Crystal	Symmetry	Case	Theory	Result	observed
CuGe2	I4/mcm	started as I4/mcm	GGA-PBE	density of states within about 0.2 eV of the Fermi level 0.370 states/eV per atom	-
Ti3V2CN4	R3m	under 9 GPa pressure	RPBE	density of states within about 0.2 eV of the Fermi level 0.474 states/eV per atom	-
Ga3N2As	Imm2	[100]–[010] shear strain: +6.75%	GGA-PBE	density of states within about 0.2 eV of the Fermi level 0.046 states/eV per atom; energy relative to the unstrained cell 9.353 meV/atom; shear stress 2.963 GPa	-
MoSbBr	P-6m2	under 1 GPa pressure	PBE+D3(BJ)	density of states within about 0.2 eV of the Fermi level 1.002 states/eV per atom	-
Zr2CoCu	Pm	-	GGA-PBEsol	density of states within about 0.2 eV of the Fermi level 0.909 states/eV per atom; mean Fermi velocity 2.293 10⁵ m/s; shear modulus (Hill average) 27.45 GPa; Young's modulus (Hill average) 77.54 GPa; Poisson's ratio (Hill average) 0.412; longitudinal speed of sound in a polycrystal 4.880 km/s	-
TaOS	Pmn2_1	under 3 GPa pressure	GGA-PBEsol	density of states within about 0.2 eV of the Fermi level 0.527 states/eV per atom	-
NbO	Pm-3m	under biaxial strain of +2% in the (001) plane, other dimensions fixed	r²SCAN	density of states within about 0.2 eV of the Fermi level 0.352 states/eV per atom; energy relative to the unstrained cell 19.45 meV/atom; mean in-plane stress, positive in tension 11.84 GPa	-
MoReSe4	P-6m2	-	LAK	density of states within about 0.2 eV of the Fermi level 0.535 states/eV per atom	-
Cd3CTe	Pmmm	-	GGA-PBE	density of states within about 0.2 eV of the Fermi level 0.249 states/eV per atom	-
Ir2Si	P6_3/mmc	under 20 GPa pressure	GGA-PBEsol	density of states within about 0.2 eV of the Fermi level 0.446 states/eV per atom	-
Ag	Fm-3m	-	rSCAN	density of states within about 0.2 eV of the Fermi level 0.258 states/eV per atom; mean Fermi velocity 14.71 10⁵ m/s	-
Pd3Co	C2/c	-	r²SCAN	density of states within about 0.2 eV of the Fermi level 0.713 states/eV per atom; spin polarisation near the Fermi level -60.37 %; largest spin moment on one atom 2.283 μB	Pd3Co (phase not stated): ordered moment = 1.92 μB (for Co, neutron diffraction)